Computed values

1. OH-terminated α-cristobalite SiO₂(101) with 4.9 single Si-OH groups per nm², band of the O-H stretch of weakly hydrogen-bonded OH bonded to Si (the lower in wavenumber of 2 such; one mode per cell) at the reacting site before the step O-H* + RuCp2 → O-Ru(C5H5)* + CpH, 1.6 nm² per periodic cell: r2SCAN+rVV10 (remark: such values missed their lab check in r2SCAN+rVV10; rough for a hydrogen-bonded group) anharmonic wavenumber estimated from a Morse potential 3500 1/cm
2. hydroxylated α-Al2O3(1-102), with 4.1 terminal OH and 4.1 bridging OH per nm², band of the O-H stretch of hydrogen-bonded OH bonded to three Al (3 modes per cell) at the reacting site before the step O-H* + SiMe3(NMe2) → O-SiMe3* + HNMe2, 1.2 nm² cell: r2SCAN+rVV10 (remark: such values missed their lab check in r2SCAN+rVV10; rough for a hydrogen-bonded group) anharmonic wavenumber estimated from a Morse potential 2521 1/cm